## SiGe₇ in P4̄3m, no. 215
GFN1-xTB (tight binding) results
cell volume per atom: 24 Å³/atom

## La3YO6 in Pm
PBE results
a: 6.120 Å
b: 3.905 Å
length of lattice vector c: 6.696 Å